First-principles data

SnTe₂ (P-3m1, trigonal), neutral Va_Te center, supercell of 27 atoms by PBEsol (remark: doubtful) -> N(E) within ~0.4 eV of E_F 0.584 states/eV per atom
CsAuSe₃(1 1 0) surface (C2/c, monoclinic), 11.0 Å thin film by HSE06 -> computed minimum direct band gap 2.334 eV
HfZrPd2Ge2 (Pmn21) by r2SCAN -> average distance from Hf to its 15 nearest neighbors 3.095 angstrom
PuH₃ (P6₃/mmc, hexagonal) by PBEsol+SOC (remark: not the ground state) -> N(E) within ~0.4 eV of E_F 1.140 states/eV per atom, largest local spin magnetic moment μ_spin 4.409 μ_B, highest atom-resolved orbital moment m_L in absolute value 2.724 μ_B
HfSi₂ (C2/c, monoclinic), Pd_Si center (next to 4 Hf and 4 Si), substitution level 1/20 by optB88-vdW -> N(E) within ~0.4 eV of E_F 0.258 states/eV per atom
Ir₄CuAl₅(1 1 0) surface (P4/mmm, tetragonal), 6.3 Å thin film by HSE06 -> computed band gap 0.00 eV
GdCoBC (Cc, monoclinic) by BEEF-vdW -> magnetic moment 1.72 μB per atom
Ba₂Pt₅Ga₄ (Fmmm, orthorhombic), neutral Va_Pt center (site 2 of 3), 33-atom cell, μ_i = μ_i(pure element) by PBEsol -> energy of formation 1.68 eV
In₃Ga₂As₂Sb₃ (C2, monoclinic), Se_As center (next to 4 In), substitution level 1/6 by HSE06 -> computed E_LUMO − E_HOMO 0.000 eV
YAuO₂ (R-3m, rhombohedral) by PBEsol -> E_f -2.27 eV/atom
BaCu₆SeTe₆ (P2, monoclinic), Bi_Te center (site 2 of 4), substitution level 1/12 by r2SCAN -> lattice parameter a 6.975 angstrom, unit cell dimension b 6.985 angstrom, length of lattice vector c 7.011 angstrom, average distance from the impurity site to the 3 nearest atoms 2.716 angstrom, ΔV_atom/V_atom 0.150 %
CrNiN₂(1 1 0) surface (I-42d, tetragonal), 9.1 Å thin film by r2SCAN (remark: doubtful) -> computed band gap 0.00 eV
MnFe₅CoNi₅ (P4mm, tetragonal), Cu_Ni center (site 2 of 5), dopant: Cu, 20% by r2SCAN (remark: doubtful: it relaxed to a cell whose proportions differ from the given one's by over 8%) -> N(E) within ~0.4 eV of E_F 0.655 states/eV per atom, spin polarization P close to the Fermi level -55.79 %, total spin moment m_s of the cell 22.98 μ_B, largest local spin magnetic moment μ_spin 3.527 μ_B
HfTiGe₂Se₈ (I-4, tetragonal) by HSE06 (remark: doubtful: it includes the strain energy of another functional's geometry) -> energy of mixing ΔE_mix (reference states: HfGeSe₄ and TiGeSe₄, both in space group I41/a) 4.643 meV atom⁻¹
CaSi₃ (I4/mmm, tetragonal), Ti_Ca center (17-fold site), substitution level 1/16 by PBEsol -> N(E) within ~0.4 eV of E_F 0.365 states/eV per atom
CaTaNO₂ (Pmc2₁, orthorhombic) by r2SCAN -> K_0 160 GPa
Pd4PtAg3 (Pm) by PET-OMAD-S (machine-learned potential) -> K_0 163 GPa
L12 Pt3Ag (Pm-3m), (311) surface, 3.6 Å film by SOGGA (remark: doubtful: it includes the strain energy of another functional's geometry) -> γ_surf 2.07 J/m2
HfFe₆Sn₆ (P6/mmm, hexagonal) by mBEEF (remark: not the ground state) -> magnetic moment 1.13 μB per atom
Ca₂HfPbO₆(0 1 0) surface (P2₁/c, monoclinic), 8.7 Å thin film by r2SCAN -> γ_surf 1.32 J/m2
CsHgFCl2 (P21/m) by MS-B86bl (remark: doubtful: it includes the strain energy of another functional's geometry) -> E_f -1.34 eV/atom
Ba2CaMoO6 (C2/m), (010) surface, 8.8 Å film by PBEsol -> γ_surf 0.97 J/m2
Ir₂Cu₃Al₃ (P3m1, trigonal) by PBEsol -> K_0 164 GPa
Ni₂ZrGe₂(1 0 0) surface (P4/nmm, tetragonal), 3.8 Å thin film by LDA -> N(E) within ~0.2 eV of E_F 0.913 states/eV per atom